First-principles data

## CuAsTe2 (P3m1)
HSE06 hybrid DFT results
net magnetic moment: 0.00 μB per atom

## CsZnScSe3 (Cmcm)
r2SCAN meta-GGA results
electron mass in the lightest direction: 0.57 mₑ
density-of-states mass of the electrons: 3.62 mₑ
electrons' distance to the next band at their edge: 0.37 eV
electrons' least distance to the next band, among the states near their edge: 0.00 eV
hole mass in the lightest direction: 0.27 mₑ
hole mass in the heaviest direction: 7.77 mₑ

## AgScP$_2$S$_6$ (P-31c)
r2SCAN+D4 results
lowest optical vibration at Γ: 26 cm⁻¹
highest vibration at Γ, with the longitudinal shift: 601 cm⁻¹
least principal static permittivity: 5.29

## NaPd$_4$InSi (P4/mmm)
DFT (PBEsol) results
volume: 16.0 Å³ per atom

## RbVMoO6 (P1)
r2SCAN meta-GGA results
static dielectric constant: 28.1

## K$_5$Ba$_5$Cu$_{12}$Te$_{20}$ (P4mm)
r2SCAN meta-GGA results
net magnetic moment: 0.00 μB per atom

## Ga$_8$P$_6$Se$_2$S (C222$_1$)
HSE06 hybrid DFT results
volume: 21.6 Å³ per atom

## Mg2IrH2 (Cmmm)
anisotropic Eliashberg theory in r2SCAN results
superconducting temperature by anisotropic Eliashberg theory in r2SCAN: 0.3 K

## ThTl (Fm-3m)
r2SCAN meta-GGA results
density: 10.92 g/cm³
energy above competing phases: 238 meV/atom
cohesive energy: 4.03 eV/atom
states at Fermi level: 1.09 per eV per atom

## ScAlSb2O6 (R3)
HSE06+D3 results
calculated least direct gap: 4.83 eV
density: 4.77 g/cm³
energy above competing phases: 70 meV/atom

## Pb$_2$Si$_5$O$_{12}$ (I-4)
r2SCAN meta-GGA results
net magnetic moment: 0.00 μB per atom

## PdBe12 (I4/mmm)
r2SCAN meta-GGA results
bulk modulus: 130 GPa

## MnSb$_2$O$_4$ (P4$_2$/mbc)
r2SCAN, averaged at 300 K results
mean hole mass: 5.10 mₑ

## Cs$_2$TlVO$_4$ (Imm2)
r2SCAN meta-GGA results
formation energy: -2.15 eV per atom

## KGe$_2$H (P3m1)
r2SCAN meta-GGA results
net magnetic moment: 0.00 μB per atom

## brannerite cadmium metavanadate
r2SCAN meta-GGA results
density: 4.80 g/cm³
energy above competing phases: -12 meV/atom
cohesive energy: 5.35 eV/atom
lab value: density 4280 kg/m³

## CaLaPd (Pnma)
r2SCAN meta-GGA results
density: 5.50 g/cm³
cohesive energy: 3.90 eV/atom
states at Fermi level: 0.858 per eV per atom

## Ti$_4$Mo$_2$ZnGe (P4/mmm)
r2SCAN meta-GGA results
formation energy: -0.37 eV per atom

## CaY3 (Pm-3m)
r2SCAN meta-GGA results
formation energy: 0.14 eV per atom

## YScCl$_3$ (C2/m)
r2SCAN+rVV10 results
volume: 24.2 Å³ per atom

## GaSb (gallium antimonide)
HSE06 hybrid DFT results
calculated least direct gap: 0.77 eV
lab value: band gap 0.72 eV (cubic, 300 K)

## SrCaPb (Pnma)
r2SCAN meta-GGA results
density: 5.19 g/cm³
energy above competing phases: -33 meV/atom
cohesive energy: 2.99 eV/atom

## LiYbAs (Pnma)
r2SCAN meta-GGA results
net magnetic moment: 0.00 μB per atom

## V$_2$H (divanadium hydride) (C222)
r2SCAN meta-GGA results
volume: 9.7 Å³ per atom

## NaAuCd4As2 (R-3m)
r2SCAN meta-GGA results
volume: 24.3 Å³ per atom

## La$_2$Rh$_2$Au (Cmmm)
r2SCAN meta-GGA results
density: 9.74 g/cm³
cohesive energy: 5.23 eV/atom
states at Fermi level: 0.545 per eV per atom

## Cs2AgGaF6 (P-3m1)
r2SCAN+rVV10 results
volume: 17.2 Å³ per atom

## Sb$_8$O$_{11}$ (Imm2)
r2SCAN meta-GGA results
density: 5.32 g/cm³
energy above competing phases: 41 meV/atom
cohesive energy: 4.03 eV/atom

## Li2MgH4 (Cmmm)
r2SCAN meta-GGA results
density: 0.99 g/cm³
energy above competing phases: 38 meV/atom

## Zn$_4$SbTe$_2$Br (I-4)
HSE06 hybrid DFT results
calculated least direct gap: 1.98 eV

## Li8PbO6 (R-3)
r2SCAN meta-GGA results
mean electron effective mass: 0.77 electron masses

## LaAgNb$_4$O$_{12}$ (P2)
DFT (PBEsol) results
volume: 13.2 Å³ per atom